Simulation summary

Task: estimate the r2SCAN with spin–orbit coupling result for MnNbSe4 (C2/m).
Answer: orbital moment of Mn with magnetisation in the [1 0 0.72] direction 0.028 μB, orbital moment of Nb with magnetisation in the [1 0 0.72] direction -0.015 μB and Mn orbital moment for magnetization along the b axis 0.027 μB

Q: What does r2SCAN with HSE06 band edges give for the H self-interstitial in RbH2PO3 (#14) (in equilibrium with the phases into which the crystal would decompose)?
A: The E_f(q = -1, EF = E_VBM) is 5.30 eV.

Task: estimate the r2SCAN meta-GGA result for Au-197 Mossbauer data on intermetallic HfZrAu (#107).
Answer: QS(Au) -2.49 mm/s, Vzz at the Au nucleus -23.5 ×10²¹ V/m² and asymmetry parameter of the electric field gradient at Au 0.00

Task: estimate the r2SCAN+rVV10 with HSE06 band edges result for Ba on the Sr site in Ba3Sr3Sb2N2 (#194) (in the growth that favours it most).
Answer: E_f(q = +1, EF = E_VBM) 0.32 eV and E_f(q = 0, EF = E_VBM) 0.12 eV

Q: What does r2SCAN+rVV10 with HSE06 band edges give for F on the Bi site in BaMgBiF (barium magnesium bismuth fluoride) (#129) (remark: further charges may be stable)?
A: The 300 K emission peak width (FWHM) for capture of a VBM hole by the 0 charge state is 0.34 eV.

Task: estimate the r2SCAN+rVV10 result for 4H SiC(0001)A on P-3m1 MgO2H2(0001).
Answer: work of separation W_sep 0.23 J/m^2, minimum distance across the interface d_min 2.30 Å and interfacial dipole energy 0.71 eV

Task: estimate the r2SCAN with spin–orbit coupling result for Co2CuGe2 (cobalt copper germanide) (#51).
Answer: magnetocrystalline anisotropy K 0.21 MJ/m³ and E_MAE 0.083 meV per magnetic atom

Task: estimate the r2SCAN with spin–orbit coupling result for intermetallic TiCrMn (#74).
Answer: Mn orbital moment for magnetization along the a axis 0.006 μB and m_orb(Mn) for M ∥ c 0.004 μB

Task: estimate the r2SCAN+rVV10 result for Th3P4-type Nd3Te4.
Answer: ratio of bulk modulus to shear modulus 2.61

Q: What does r2SCAN meta-GGA give for CaCd2IrO6 (calcium cadmium iridium oxide) (#14)?
A: The Vzz at the Ir nucleus is -10.5 ×10²¹ V/m², the asymmetry parameter of the electric field gradient at Ir is 0.88, the Ir quadrupolar coupling constant CQ (absolute value) is 207 MHz and the frequency of the uppermost Ir NQR line is 116 MHz.

Q: What does r2SCAN+rVV10 give for Ir-193 Mossbauer data on intermetallic La6Co2Ir (#162)?
A: The δ(Ir) relative to metallic Ir is 3.94 mm/s, the QS(Ir) is -0.71 mm/s, the Vzz at the Ir nucleus is -4.63 ×10²¹ V/m² and the asymmetry parameter of the electric field gradient at Ir is 0.00.

Q: What does r2SCAN meta-GGA give for intermetallic Ba4Ga4Al (#86)?
A: The plasma energy is 1.30 eV, the vF,rms is 2.72 ×10⁵ m/s, the product of resistivity and mean free path is 83.1 ×10⁻¹⁶ Ω m², the lowest free-carrier plasma energy is 0.52 eV, the ħω_p (max) is 2.13 eV and the ρλ product along the best axis is 32.1 ×10⁻¹⁶ Ω m².

Q: What does r2SCAN meta-GGA give for intermetallic NbVCo (#74)?
A: The Curie–Weiss temperature is 10 K.

Q: What does r2SCAN meta-GGA give for Y4AgSe3 (yttrium silver selenide) (#65)?
A: The first (lowest) plasmon energy is 12.50 eV.

Task: estimate the DD-RSH-CAM result for Si incorporated on the B sublattice in Sr3SbBO3 (#194).
Answer: (+/0) donor level above the valence band 1.55 eV, (+/0) donor level below the conduction band 1.96 eV, (0/-) acceptor level above the valence band 2.13 eV and (0/-) acceptor level below the conduction band 1.38 eV

Task: estimate the HSE06 with spin–orbit coupling result for hole-type charge carriers in CuCd2GaSe4 (copper cadmium gallium selenide) (#121).
Answer: peak relaxation-time-normalized power factor at 300 K 7.7 ×10¹⁰ W/(m K² s), peak relaxation-time-normalized power factor at 600 K 27 ×10¹⁰ W/(m K² s) and peak relaxation-time-normalized power factor at 900 K 48 ×10¹⁰ W/(m K² s)

Task: estimate the r2SCAN+rVV10 result for BaMnC (barium manganese carbide) (#129).
Answer: Mn quadrupolar coupling constant CQ (absolute value) 42.5 MHz, frequency of the uppermost Mn NQR line 12.7 MHz, Vzz at the C nucleus 0.85 ×10²¹ V/m² and asymmetry parameter of the electric field gradient at C 0.00

Q: What does r2SCAN meta-GGA give for Ir-193 Mossbauer data on intermetallic Y2Ir2Ga3 (#12)?
A: The QS(Ir) is 2.66 mm/s, the Vzz at the Ir nucleus is 16.1 ×10²¹ V/m² and the asymmetry parameter of the electric field gradient at Ir is 0.65.

Q: What does r2SCAN meta-GGA give for Ba2MgSbO6 (#225)?
A: The rigidity modulus is 57.1 GPa and the AU is 0.01.

Task: estimate the r2SCAN with HSE06 band edges result for P incorporated on the N sublattice in cubic Si3N4 (in the growth that favours it most) (remark: further charges may be stable).
Answer: E_f(q = +4, EF = E_VBM) -0.42 eV

Task: estimate the r2SCAN meta-GGA result for the interface between Yb3Ge5 and InGaP2 (001).
Answer: interface energy -0.02 J/m^2

Q: What does r2SCAN+U give for CoSO4·H2O (#15) (at 300 K)?
A: The lattice thermal conductivity along the a axis within a single 100 nm grain is 4.2 W/m-K, the intragrain lattice thermal conductivity along b for a grain size of 100 nm is 3.3 W/m-K and the lattice thermal conductivity along the c axis within a single 100 nm grain is 3.3 W/m-K.

Task: estimate the r2SCAN with spin–orbit coupling result for LaFeC (lanthanum iron carbide) (#69).
Answer: magnetocrystalline anisotropy K 0.21 MJ/m³ and E_MAE 0.067 meV per magnetic atom

Q: What does r2SCAN with spin–orbit coupling give for intermetallic V3Mn2Rh (#123)?
A: The magnetocrystalline anisotropy K is -0.40 MJ/m³ and the E_MAE is -0.041 meV per magnetic atom.

Q: What does r2SCAN meta-GGA give for BaSr3Ca8 (Cm)?
A: The density of states at the Fermi level is 0.44 per eV per atom and the γ_band is 12.6 mJ/(mol K²).

Task: estimate the r2SCAN+rVV10 with HSE06 band edges result for kesterite-type Cu2ZnGeTe4 (001) on skutterudite IrAs3 (100) (remark: this method missed its lab check).
Answer: Ev(Cu2ZnGeTe4) - Ev(IrAs3) -0.55 eV

Task: estimate the r2SCAN with spin–orbit coupling result for intermetallic BaMn2Al9 (#191).
Answer: magnetocrystalline anisotropy K 0.020 MJ/m³ and E_MAE 0.014 meV per magnetic atom

Q: What does r2SCAN with HSE06 band edges give for O incorporated on the F sublattice in Sr2NF (#227) (in the growth that favours it most) (remark: further charges may be stable)?
A: The E_f(q = 0, EF = E_VBM) is 1.01 eV and the E_f(q = -1, EF = E_VBM) is 1.76 eV.

Task: estimate the r2SCAN+U shifted to the HSE06 gap result for BaLa3Ti4O12 (barium lanthanum titanium oxide) (#1).
Answer: birefringence at 589 nm 0.801

Q: What does r2SCAN+rVV10 and r2SCAN give for BiIn3S4 (bismuth indium sulfide) (#9)?
A: The Fröhlich coupling constant α for holes is 1.25, the hole polaron binding energy is 33 meV and the polaron-renormalised hole mass is 1.6 m₀.

Task: estimate the r2SCAN meta-GGA result for Au-197 Mossbauer data on intermetallic CaAu2Zn10 (#69).
Answer: QS(Au) -1.48 mm/s, Vzz at the Au nucleus -13.9 ×10²¹ V/m² and asymmetry parameter of the electric field gradient at Au 0.13

Q: What does r2SCAN meta-GGA give for Li4SnRuO6 (lithium tin ruthenium oxide) (#5)?
A: The Curie–Weiss temperature is 45 K.